Computed values

Crystal; Space group; System; Functional; Intrinsic resistivity at 300 K [micro-ohm cm]
Sc4Cu3; R-3m, #166; in the unit cell of Sc4Ir3; r2SCAN meta-GGA; 53